Formula & Symmetry & Case & Functional & Maximum power factor per unit relaxation time (PF/τ) at room temperature [×10¹⁰ W/(m K² s)] & Maximum power factor per unit relaxation time (PF/τ) at 600 K [×10¹⁰ W/(m K² s)] & Maximum power factor per unit relaxation time (PF/τ) at 900 K [×10¹⁰ W/(m K² s)] \\
\hline
Ca$_8$SrSb$_6$ & R$\bar{3}$, No. 148 & hole carriers & HSE06 + SOC & 4.0 & 9.7 & 16 \\
AlAuTe & C2/m, No. 12 & free carriers (electrons) & HSE06 + SOC & 5.8 & 21 & 40 \\